Task: estimate the r2SCAN+rVV10 with HSE06 band edges result for P3121 Te(10-10) on Cmcm BaZnOS(110).
Answer: valence band offset Ev(Te) − Ev(BaZnOS) 0.613 eV and conduction band offset Ec(Te) − Ec(BaZnOS) -2.35 eV

Q: What does r2SCAN+rVV10 with HSE06 band edges give for a Gd₃GaO₆(110)/GeS(100) heterostructure, fit 2 (remark: 4f levels left out)?
A: The valence band offset Ev(Gd₃GaO₆) − Ev(GeS) is -2.72 eV and the conduction band offset Ec(Gd₃GaO₆) − Ec(GeS) is 0.919 eV.

Task: estimate the r2SCAN+rVV10 with HSE06 band edges result for a CaZn₂P₂(0001)/AlAs(111)A heterostructure.
Answer: valence band offset Ev(CaZn₂P₂) − Ev(AlAs) -0.218 eV and conduction band offset Ec(CaZn₂P₂) − Ec(AlAs) -0.702 eV

Task: estimate the r2SCAN+rVV10 with HSE06 band edges result for an AgAlO₂(101̄0)/CuFeO₂(011̄2) heterostructure.
Answer: valence band offset Ev(AgAlO₂) − Ev(CuFeO₂) -1.11 eV and conduction band offset Ec(AgAlO₂) − Ec(CuFeO₂) 0.0458 eV

Q: What does r2SCAN+rVV10 with HSE06 band edges give for a RbAu(110)/CsAu(110) heterostructure?
A: The valence band offset Ev(RbAu) − Ev(CsAu) is 0.628 eV and the conduction band offset Ec(RbAu) − Ec(CsAu) is -0.262 eV.

Q: What does r2SCAN+rVV10 with HSE06 band edges give for a Ba₂Bi₂O₅(100)/SnS₂(0001) heterostructure?
A: The valence band offset Ev(Ba₂Bi₂O₅) − Ev(SnS₂) is 1.53 eV and the conduction band offset Ec(Ba₂Bi₂O₅) − Ec(SnS₂) is 1.98 eV.

Task: estimate the r2SCAN+rVV10 with HSE06 band edges result for an InN(101̄0)/LiCl(100) heterostructure.
Answer: valence band offset Ev(InN) − Ev(LiCl) 1.79 eV and conduction band offset Ec(InN) − Ec(LiCl) -5.42 eV

Q: What does r2SCAN+rVV10 with HSE06 band edges give for P63mc CdS(10-10) on Pm-3m CsHgF3(100)?
A: The valence band offset Ev(CdS) − Ev(CsHgF₃) is 0.978 eV and the conduction band offset Ec(CdS) − Ec(CsHgF₃) is 0.838 eV.